Simulation summary

HSE06 on r2SCAN geometries predicts that an In atom (bonded to 6 O; to 5 O without the defect; 3.35 Å from the defect) at interstitial H (charge -1; as a hydroxyl; nearest metals Ga at 2.3 Å, In at 2.4 Å, In at 2.6 Å, Zn at 2.7 Å and In at 2.9 Å) in amorphous multicomponent oxide with In, Ga and Zn cations in a mole ratio of 2:1:2 (remark: such values missed their lab check, which had only other elements; a learned potential made the glass; metals trap two of the electrons, and in HSE06 such forms are almost never as stable as charge +1) has a C_Q (e²qQ/h) of ¹¹⁵In of -295 MHz.

LAK on r2SCAN geometries predicts that an In atom (bonded to 5 O at 2.06 to 2.22 Å) in non-crystalline In-Ga oxide of metal composition In:Ga = 2:1 (defect-free, quenched sample 2) (remark: such values missed their lab check, which had only other elements; a learned potential made the glass) has a C_Q (e²qQ/h) of ¹¹⁵In of 201 MHz.

r²SCAN predicts that an In atom (bonded to 5 O; 3.61 Å from the defect) at an O vacancy holding one H (charge -1; as H on metal; the missing O was bonded to 2 Ga and 2 Zn; nearest metals Zn at 1.3 Å, Zn at 1.6 Å, Ga at 2.3 Å, In at 2.8 Å and Ga at 3.2 Å) in a-InGaZnO4 cooled at a rate of 3 × 10¹² K/s (remark: such values missed their lab check, which had only other elements; a learned potential made the glass; it may ionize in a larger cell; metals trap two of the electrons, and in HSE06 such forms are almost never as stable as charge +1) has a C_Q (e²qQ/h) of ¹¹⁵In of 217 MHz and a ηQ of 0.54.

HSE06 on r2SCAN geometries predicts that an In atom (bonded to 5 O; 2.24 Å from the defect) at an O vacancy holding one H (charge +1; as H on metal; the missing O was bonded to 3 In and 1 Zn; nearest metals Zn at 2.2 Å, In at 2.2 Å, In at 2.3 Å, In at 2.3 Å and Zn at 3.4 Å) in non-crystalline In-Zn oxide of metal composition In:Zn = 2:1 (remark: such values missed their lab check, which had only other elements; a learned potential made the glass) has a C_Q (e²qQ/h) of ¹¹⁵In of -160 MHz.

r²SCAN predicts that an In atom (bonded to 5 O; to 6 O without the defect; 3.86 Å from the defect) at an O vacancy (charge 0; the missing O was bonded to 3 In and 1 Ga; nearest metals Ga at 1.6 Å, In at 1.8 Å, In at 2.4 Å, In at 2.7 Å and In at 3.4 Å) in amorphous multicomponent oxide with In, Ga and Zn cations in a mole ratio of 3:1:1 (remark: such values missed their lab check, which had only other elements; a learned potential made the glass) has a C_Q (e²qQ/h) of ¹¹⁵In of 257 MHz and a ηQ of 0.64.

HSE06 on r2SCAN geometries gives an In atom (bonded to 6 O; 3.98 Å from the defect) at an O vacancy holding one H (charge -1; as H on metal; the missing O was bonded to 2 In and 1 Ga; nearest metals In at 1.7 Å, In at 1.8 Å, In at 2.1 Å, In at 3.0 Å and In at 3.6 Å) in amorphous multicomponent oxide with In, Ga and Zn cations in a mole ratio of 4:1:1 (remark: such values missed their lab check, which had only other elements; a learned potential made the glass; it may ionize in a larger cell; metals trap two of the electrons, and in HSE06 such forms are almost never as stable as charge +1) a C_Q (e²qQ/h) of ¹¹⁵In of 177 MHz.

HSE06 on r2SCAN geometries gives an In atom (bonded to 5 O at 2.09 to 2.31 Å) in non-crystalline In-Zn oxide of metal composition In:Zn = 1:2 (defect-free, quenched sample 1) (remark: such values missed their lab check, which had only other elements; a learned potential made the glass) a C_Q (e²qQ/h) of ¹¹⁵In of -160 MHz.

r²SCAN gives an In atom (bonded to 5 O; 3.95 Å from the defect) at an O vacancy holding one H (charge -1; as H on metal; the missing O was bonded to 3 Ga; nearest metals Ga at 2.1 Å, Ga at 2.2 Å, Ga at 2.3 Å, Ga at 3.1 Å and Ga at 3.7 Å) in non-crystalline In-Ga oxide of metal composition In:Ga = 1:5 (remark: such values missed their lab check, which had only other elements; a learned potential made the glass; metals trap two of the electrons, and in HSE06 such forms are almost never as stable as charge +1; includes a lasting rearrangement of the glass) a C_Q (e²qQ/h) of ¹¹⁵In of -195 MHz and a ηQ of 0.47.